OSiO(ads) → SiO(ads) + O(ads) on Si-terminated C54-phase TiSi2(111); r2SCAN+rVV10//rev-vdW-DF2 (remark: the same calculation in rev-vdW-DF2 missed its lab check; the surface itself rearranges); activation barrier relative to the adsorbed reactant 0.61 eV
the reaction Mo(cyclo[CCHCHCHCH])CpCl2* → MoCpCl2* + cyclo[CCHCHCHCH]* on Mo(110); rev-vdW-DF2 (remark: this method missed its lab check); activation barrier relative to the adsorbed reactant 1.00 eV
the reaction SiCl2I* → SiClI* + Cl* on Ni/Si-terminated NiSi(111); RPBE//rev-vdW-DF2; activation barrier relative to the adsorbed reactant 0.26 eV
bond-breaking step that turns adsorbed CH3CH(CH3)NC(CH3)NC(CH2)CH3 into adsorbed CH3CH(CH3)NC(CH3)NC(CH)CH3 plus hydrogen adatom on Al/Ni-terminated NiAl(110); optB88-vdW//rev-vdW-DF2 (remark: the same calculation in rev-vdW-DF2 missed its lab check); activation barrier relative to the adsorbed reactant 0.78 eV
the reaction SiH3N(CH3)2* → N(CH3)2* + SiH3* on Si-terminated hexagonal MoSi2(10-11); rev-vdW-DF2 (remark: this method missed its lab check); activation barrier relative to the adsorbed reactant 0.47 eV; transition-state energy referenced to the vapour-phase reactant -0.24 eV
splitting of Al(CH3)3Cl* into co-products Al(CH3)2Cl* and CH3* on the (0001) face of cobalt; RPBE//rev-vdW-DF2 (remark: a bond is so stretched that an adsorbate may be little more than its pieces; a reactant or product has no intact minimum; the top lies below the separated reactants or products); activation barrier relative to the adsorbed reactant -0.03 eV
reaction W(C6H6)* → W(cyclo[CCHCHCHCHCH])* + H* on Si-terminated tetragonal WSi2(112); RPBE//rev-vdW-DF2; activation barrier relative to the adsorbed reactant 1.81 eV
splitting of RuH(PF2)(PF3)* into co-products RuH(PF3)* and PF2* on the (0001) face of ruthenium; r2SCAN+rVV10//rev-vdW-DF2 (remark: the same calculation in rev-vdW-DF2 missed its lab check; the barrier may be too low, as DFT didn't follow the whole path; an earlier saddle may be higher); activation barrier relative to the adsorbed reactant 0.73 eV
the reaction PtCl(CO)2* → PtCl(CO)* + CO* on Si-terminated PtSi(011) (axes b < a < c); r2SCAN+rVV10//rev-vdW-DF2 (remark: the same calculation in rev-vdW-DF2 missed its lab check; a bond is so stretched that an adsorbate may be little more than its pieces; the barrier may be too low, as DFT didn't follow the whole path); activation barrier relative to the adsorbed reactant 0.53 eV
reaction Co(CH3CH(CH2)CH3)(tmeda)Cl* → Co(tmeda)Cl* + CH3CH(CH2)CH3* on Al/Co-terminated CoAl(110), tmeda: tetramethylethylenediamine; r2SCAN+rVV10//rev-vdW-DF2 (remark: the same calculation in rev-vdW-DF2 missed its lab check; a bond is so stretched that an adsorbate may be little more than its pieces; the energy of spin polarization is rev-vdW-DF2's; may be too high, as its change with spin is borrowed; the barrier may be far too high, as the path may not begin at the reactant's lowest pose; the slab's lower magnetic state isn't used); activation barrier relative to the adsorbed reactant 0.70 eV
splitting of CC(O)CHC(CF2)O* into co-products CHC(CF2)O* and CCO* on the (111) face of copper; r2SCAN+rVV10//rev-vdW-DF2 (remark: the same calculation in rev-vdW-DF2 missed its lab check; a lower path, on which other bonds change too, may exist); activation barrier relative to the adsorbed reactant 0.73 eV
the reaction AlHCl2* → AlHCl* + Cl* on Al-terminated RuAl(100); rev-vdW-DF2 (remark: this method missed its lab check); activation barrier relative to the adsorbed reactant 0.59 eV; transition-state energy referenced to the vapour-phase reactant -1.94 eV
dissociation of adsorbed CHC(C)OH into adsorbed CHC(C)O and H on Rh(211); r2SCAN+rVV10//rev-vdW-DF2 (remark: the same calculation in rev-vdW-DF2 missed its lab check; the slab's lower magnetic state isn't used); activation barrier relative to the adsorbed reactant 0.84 eV
loss of one H atom from adsorbed CH3CH2CH2C to the surface, forming CH3CH2CHC* and H*, on Si-terminated CoSi2(111); r2SCAN+rVV10//rev-vdW-DF2 (remark: the same calculation in rev-vdW-DF2 missed its lab check); activation barrier relative to the adsorbed reactant 0.84 eV
the reaction Co(tmeda)* → Co* + tmeda* on Co/Si-terminated CoSi(100), tmeda: tetramethylethylenediamine; RPBE//rev-vdW-DF2 (remark: DFT didn't follow the whole path); activation barrier relative to the adsorbed reactant 1.31 eV
Ti(NH)Cl2*-to-Ti(HCl)NCl* step over the N/Ti-terminated TiN(100) facet; RPBE//rev-vdW-DF2; activation barrier relative to the adsorbed reactant 2.81 eV